First-principles data

Mg5YAg6(001) (space group P2/m, #10), thickness t = 21.3 Å; r²SCAN+D3(BJ)+SOC; surface formation energy 1.2 J/m²
In2Ga2AlN5(100) (space group C2, #5), thickness t = 7.4 Å; MS1 (remark: doubtful: it includes the strain energy of another functional's geometry); surface formation energy 2.3 J/m²
FrCdP (space group P4/nmm), (100) surface, 20.2 Å film; r²SCAN+SOC (remark: doubtful: it includes the strain energy of another functional's geometry); surface formation energy 0.4 J/m²
Ta2Ni2GeSi(010) (space group Pmc21, #26), thickness t = 14.1 Å; BEEF-vdW (remark: doubtful: it includes the strain energy of another functional's geometry); surface formation energy 2.3 J/m²